Calculated properties

| formula | symmetry | theory | result |
|---|---|---|---|
| Cd₄SnTe₅ | R3m, no. 160 | HSE06 | ρ 5.372 g/cm3; mean nearest-neighbour (NN) spacing 2.862 Å; cell parameter a 4.644 Å; unit cell dimension c 59.89 Å; Sn-site bond length averaged over the 4 nearest neighbours 3.118 Å |
| Nb₂WTaC₄ | Cm, no. 8 | r²SCAN | ρ 11.04 g/cm3; mean nearest-neighbour (NN) spacing 2.219 Å; cell parameter a 7.702 Å; unit-cell edge length b 3.012 Å; unit cell dimension c 7.798 Å; β angle of the conventional unit cell 95.24 deg |